Formula, Symmetry, Case, Method, Remark, Work function [eV]
NiAu4, I4/m, "(110) surface, 4.5 Å film", PBEsol, -, 5.4
Co3 Fe4 Pd1 (110) surface, I41/amd, 10.2 Å film, TM, -, 4.9
In4 La3 Mg2 (010) surface, C2/m, 5.0 Å film, PBEsol, -, 3.6
N1 O1 Zr3 (0001) surface, R-3, 10.4 Å film, SOGGA, -, 4.1
Au1 In1 Sc1 (10-10) surface, P63/mmc, 12.4 Å film, r2SCAN+SOC, -, 3.1
Al1 Co2 Ge2, -, "film, in (0001) orientation,, about 9 Å thick (on the ordered crystal's own axes), with Sn for the outermost Ge", rVV10, -, 4.3
Ir2 Nb1 Ti1 Y1 (100) surface, I-4m2, 6.5 Å film, MS-PBEl, -, 4.0
In2 Pd1 (111) surface, Fm-3m, 14.7 Å film, TM, -, 4.1
In1 Ir1 Mg1 Zr1 (110) surface, F-43m, 4.6 Å film, SCAN+rVV10, -, 3.9
Al1 Cu3 (10-10) surface, P63/mmc, 8.9 Å film, HSE12s, doubtful, 4.5
Ag2 Pt3 (110) surface, I4/mmm, 5.9 Å film, HSE06, -, 4.9
Ni2Se3S, C2/m, "sheet, 2 layers", r2SCAN+rVV10, -, 5.2
Pd5 Sc4 Zr1 (110) surface, P4/mmm, 9.1 Å film, HSE06, -, 3.6
Co2NiCu, R3m, "(11-20) surface, 7.4 Å film", r2SCAN, -, 4.4
Al1 Ru4 Ta3 (110) surface, P4/mmm, 10.8 Å film, MS-PBEl, -, 4.5
Al1 Ba1 Cu2, -, "film, in (10-10) orientation,, about 7 Å thick (on the ordered crystal's own axes)", PBEsol, -, 3.2
Sc6 Sn1 Zn5 (010) surface, Cmmm, 21.3 Å film, r2SCAN+rVV10, -, 3.9
Cd5 O6 Zn1 (010) surface, C2/m, 14.7 Å film, r2SCAN, -, 4.7
Ag1 Sr4 (001) surface, I4/m, 8.1 Å film, HSE12s, -, 2.6
SrMg5In6, -, "(010) film, about 7 Å thick ({110} on the underlying tetragonal axes), with Sn for the outermost In", HSE06, -, 4.1
Co1 Ni1 (010) surface, Pnma, 7.9 Å film, HSE06, doubtful, 4.4
VRh2, Pnma, "(001) surface, 15.3 Å film", HSE06, -, 4.4
Pd1 Pt1 Se1 Te3, P3m1, "nanosheet, 2 layers", LDA, doubtful, 5.3
Ru1 Si2 Sr1, -, "film, in (010) orientation,, about 8 Å thick (on the ordered crystal's own axes), with Co for the outermost Ru", r2SCAN, -, 3.3